DFT results

Crystal & Symmetry & Case & Method & Remark & Result \\
\hline
C$_{2}$F$_{3}$N & No. 14 & at 1.5 GPa & r2SCAN+D3(BJ) & doubtful & hole effective mass m$_{h}$* harmonically averaged over directions 5.551 mₑ \\
Cs$_{5}$AuO$_{2}$Se & No. 123 & - & DD-PBE0 & - & calculated band gap 3.17 eV \\
Hg$_{2}$MgZnSe$_{4}$ (mercury magnesium zinc selenide) & No. 5 & - & PBEsol & - & volume 26.4 Å³/atom \\
FeAg$_{2}$CuO$_{4}$ (iron silver copper oxide) & No. 10 & [010]–[001] shear strain: +6.75% & r2SCAN & - & net spin moment 0.36 μ_B/atom \\
Y2CoPdC & P4/mmm & +2% biaxial strain in the (001) plane, other dimensions held & PBEsol & - & calculated band gap 0.00 eV \\
Ag5Al4 & Immm & - & SCAN+rVV10 & - & D(E) averaged from about 0.2 eV below to about 0.2 eV above E$_{F}$ 0.329 states/eV per atom \\
Sr$_{2}$CuSb$_{2}$O$_{8}$ & No. 12 & - & optB88-vdW & - & ΔH$_{f}$ -1.78 eV atom⁻¹ \\
TiVO$_{3}$ (titanium vanadium oxide) & No. 161 & - & r2SCAN & - & ΔH$_{f}$ -3.02 eV atom⁻¹ \\
AgHg$_{2}$ScSe$_{2}$S$_{2}$ & No. 1 & - & PET-OMAD-S (machine-learned potential) & - & modulus of rigidity (Hill average) 10.30 GPa; Young's modulus (Voigt–Reuss–Hill average) 28.69 GPa; Poisson's ratio (Voigt–Reuss–Hill average) 0.393; longitudinal sound velocity v$_{l}$ (polycrystalline) 3.053 km/s; aggregate shear-wave velocity V$_{S}$ 1.282 km/s; Debye temperature (elastic) 146.2 K \\
Mg$_{2}$HgZnS$_{4}$ (magnesium mercury zinc sulfide) & No. 156 & - & SCAN+rVV10 & - & hole effective mass m$_{h}$* harmonically averaged over directions 0.481 mₑ \\
ZrCoSi (zirconium cobalt silicide) & No. 62 & (100)-plane biaxial strain: +3%, cell clamped out of plane & r2SCAN+SOC & - & D(E) averaged from about 0.4 eV below to about 0.4 eV above E$_{F}$ 0.697 states/eV per atom \\
Ba$_{2}$InSbP & No. 11 & - & HSE06 & - & D(E) averaged from about 0.2 eV below to about 0.2 eV above E$_{F}$ 0.337 states/eV per atom \\
SnGe$_{7}$C$_{2}$ & No. 119 & [100] axis strained uniaxially by +0.75% & PBEsol & - & volume 19.0 Å³/atom \\
Ba$_{3}$P$_{2}$O$_{2}$Se$_{6}$ & No. 164 & constrained to the Ba$_{3}$P$_{2}$O$_{2}$S$_{6}$ lattice & r2SCAN & - & calculated E$_{g}$^dir 1.122 eV \\
CdHgZn2S4 & Ama2 & - & PET-OMat-S (machine-learned potential) & - & K$_{0}$ 59 GPa \\
NaSbO3 & Cmcm & +2% uniaxial strain along [010], other dimensions held & r2SCAN & - & electron effective mass 0.45 mₑ \\
CoIrHf$_{3}$Si$_{4}$ (cobalt iridium hafnium silicide) & No. 8 & - & r2SCAN & - & density 10.65 g/cm³; average nearest-neighbor distance ⟨d$_{NN}$⟩ 2.425 angstrom; lattice parameter along the a axis 9.558 angstrom; unit-cell edge length b 4.002 angstrom; c-axis length 7.806 angstrom; lattice angle β of the conventional cell 110.2 degrees \\
In$_{2}$AsPO$_{6}$ & No. 160 & - & PBEsol & doubtful & hole effective mass m$_{h}$* harmonically averaged over directions 5.533 mₑ \\
In$_{7}$GaSe$_{4}$S$_{4}$ & No. 156 & (0001)-plane biaxial strain: -3% & HSE06+D3(BJ) & - & calculated E$_{g}$^dir 1.946 eV \\
RbCuGe$_{2}$ (rubidium copper germanide) & No. 131 & - & WC & doubtful: it includes the strain energy of another functional's geometry & ΔH$_{f}$ 0.55 eV atom⁻¹ \\
BaCaMg$_{4}$As$_{4}$ (barium calcium magnesium arsenide) & No. 65 & - & r2SCAN & doubtful & hole effective mass m$_{h}$* harmonically averaged over directions 0.450 mₑ \\
Ac2HfN2S2 & I4/mmm & -1.5% uniaxial strain along [001] & PBEsol & - & hole effective mass m$_{h}$* harmonically averaged over directions 0.339 mₑ; E$_{strain}$ 2.567 meV/atom; applied uniaxial stress (σ > 0 for tension) -2.804 GPa \\
Co5Pd3 & R3m & - & OFR2 & - & D(E) averaged from about 0.2 eV below to about 0.2 eV above E$_{F}$ 1.015 states/eV per atom; spin polarization around the Fermi energy -67.06 %; maximum spin magnetic moment on a single atom 2.002 μB \\
Ga$_{5}$Al$_{2}$As$_{3}$Sb$_{4}$ & No. 160 & - & r2SCAN & - & volume 26.3 Å³/atom \\